Computed values

Formula & Symmetry & System & experiment & Theory & Remark & Result \\
\hline
K$_{2}$Te & Fm$\bar{3}$m & Sb atom occupying a Te lattice site (SbTe), 1 of 8 replaced & - & DFT-r2SCAN & doubtful & net μ$_{spin}$ per cell 1.001 μ_B \\
Pd$_{2}$SiGe(010) & Pmc2$_{1}$ & 18.5 Å thick layer & - & DFT-PBEsol & - & average nearest-neighbor distance ⟨d$_{NN}$⟩ 2.437 Å; film thickness measured between the outermost atomic centers 17.25 Å; closest atom–atom distance 2.348 Å \\
cubic diamond (C) & - & (111)-oriented surface, hydrogen-terminated film, 8.2 Å thick & - & HSE06@PBE & - & ionization energy 4.27 eV \\
Hg2STe & R3m & - & - & DFT-PBEsol & - & volume 30.0 Å³ per atom \\
Cd$_{3}$S$_{2}$Se(010) & Imm2 & 12.6 Å thick layer & - & TPSS & - & EA 4.34 eV \\
Ca$_{2}$N(11$\bar{2}$0) & R$\bar{3}$m & 8.9 Å thick layer & - & CHGNet 0.3.0 (machine-learned potential) & - & surface formation energy 0.59 J/m2 \\
Fe(111) & Im$\bar{3}$m & 12.7 Å thick layer & work function 4.81 eV (bcc, single crystal, (111) face, photoemission) & DFT-PBEsol & - & electron work function 3.85 eV \\
Na2IrO3 & C2/m & Al substituting for Ir, 16.7% Al & - & DFT (LDA) & doubtful & density of states N(E) averaged over approximately E$_{F}$ ± 0.4 eV 0.510 states/eV per atom; spin polarisation in the vicinity of the Fermi level -13.90 %; net μ$_{spin}$ per cell 2.823 μ_B \\
AlSe & C2/m & free-standing 2D crystal, thickness of 2 layers & - & SevenNet-l3i5+D3(BJ) (machine-learned potential) & - & cleavage energy 0.31 J/m2 \\
Sc2In2GaN5 & R3m & C substituting for N (next to 3 In and 3 Sc), 1 in 20 & - & DFT-r2SCAN & - & substitutional energy 3.68 eV \\
rock-salt MgS & Fm-3m & (110) surface, 9.2 Å film & - & HSE06@PBE & - & EA 3.16 eV \\
HfTa$_{2}$C$_{3}$ & I4/mmm & P atom occupying a C lattice site (PC) (next to 4 Hf and 2 Ta), 1 of 15 replaced & - & MACE-MPA-0 (machine-learned potential) & - & substitutional energy 1.32 eV \\
LaY$_{3}$Se$_{4}$ & Pm$\bar{3}$m & - & - & PET-OMAD-S (machine-learned potential) & - & bulk modulus B$_{0}$ 82 GPa \\
Na4Se5S & Cm & - & - & DFT-r2SCAN & - & mass per unit volume 3.545 g/cm3; average nearest-neighbor distance ⟨d$_{NN}$⟩ 2.587 Å; lattice constant a 9.472 Å; unit cell dimension b 7.307 Å; c-axis length 7.024 Å; ∠(a, c) of the conventional cell 90.61 ° \\
In2ScAlN4 & Cm & (010) surface, 3.4 Å film & - & HSEsol & - & ionization energy 5.63 eV \\
Na$_{2}$TaNbO$_{6}$ & C2 & - & - & HSE06@PBE & - & theoretical band gap 5.83 eV \\
1T-TiSSe & P3m1 & sheet, 3 layers & - & rVV10 & - & electron work function 5.58 eV \\
In$_{3}$GaGeTe$_{5}$ & C2 & - & - & DFT-r2SCAN & - & lattice constant a 7.481 Å; unit cell dimension b 21.64 Å; c-axis length 4.322 Å \\
AlBN$_{2}$ & - & free-standing 2D crystal & - & DFT-HSE06 & - & EA 1.63 eV \\
Li$_{4}$AgCuSb$_{2}$(11$\bar{2}$0) & R3m & 4.6 Å thick layer & - & r2SCAN+D4 & - & surface formation energy 0.60 J/m2 \\
Ti$_{2}$C & C2/m & P atom occupying a C lattice site (PC), 1 of 12 replaced & - & revPBE & doubtful: it includes the strain energy of another functional's geometry & substitutional energy 0.70 eV \\
MgCdCl4 & C2/m & sheet, 1 layer & - & WC & - & ionization energy 7.88 eV \\
YAl$_{4}$N$_{5}$ & C2/m & - & - & DFT-PBEsol & - & theoretical lowest direct band-gap energy E$_{dir}$ 2.323 eV \\
GaBAs$_{2}$(11$\bar{2}$0) & R3m & 11.2 Å thick layer & - & PBE+D3(BJ) & doubtful: it includes the strain energy of another functional's geometry & surface formation energy 0.70 J/m2 \\